{"compound": "hexagonal MoLa2N2O2", "space_group": "P-6m2", "system": "under an applied pressure of 2.5 GPa", "method": "DFT-PBE", "relative change in volume ΔV/V0 [%]": -1.637}
{"compound": "trigonal HfSSe", "space_group": "P3m1", "system": "under an applied pressure of 0.5 GPa", "method": "PBE+D3(BJ)", "relative change in volume ΔV/V0 [%]": -1.407}